First-principles data

compound  system  functional  remark  height relative to the topmost heavy atom of the surface before adsorption [Å]
bare, unpassivated (101̄0) GaN  O atom (bonded to C; O-C 1.14 Å; one of 2 alike) of intact adsorbed W(CO)6, at a coverage of 1.01/nm²  r2SCAN+rVV10  at best metastable, as a reacted form is lower  3.9
bare GaAs(110)  F atom (bonded to C; F-C 1.37 Å; one of 4 alike) of intact adsorbed hexafluorobutadiene, coverage 0.74 per nm²  r2SCAN+rVV10  -  1.5